Calculated properties

monoclinic Y₃LuB₄ in Cm, -0.8% biaxial strain parallel to (001); r²SCAN (remark: without LO-TO splitting); highest optical phonon frequency at Γ: 965 cm^-1
Cd2Sn2SSe3 in P3m1; r²SCAN; harmonic average of the effective mass of holes over crystal directions: 0.635 m_e
Ca6Se3S2 in C2/m; HSE06; volume per atom: 27 Å³ per atom
tetragonal TiVGe in I4/mmm, [100] axis strained uniaxially by +1%; r²SCAN; computed band gap: 0.0 eV
gamma′-Ni3Al in Pm-3m, +2% uniaxial strain along [001], other dimensions held; WC; magnetization M: 0.1 Bohr magnetons per atom; vs expt.: unstrained Ni3Al (Pm-3m): saturation moment per atom 0.0563 μB (magnetization measurement)
rhombohedral Pt₃Au₂ in R3̄m; GGA-PBEsol; ΔHf: 0.0 eV per atom
tetragonal VPd₂Au in P4/mmm, constrained to the VPd₂Cu lattice; r²SCAN; mean nearest-neighbour (NN) spacing: 2.602 Å; average of the 12 shortest interatomic distances from the Au site: 2.751 Å
LiCuS in F-43m; GGA-PBEsol; electron effective mass: 0.20 m_e